## Ba3ScRuAsO4 (P4/nmm), element: H
r2SCAN+rVV10 results
mean hydrogen binding energy at interstitial sites: 0.22 eV
relative volume change on filling with hydrogen: 6.6 %
incorporated H content x (atoms/f.u.): 2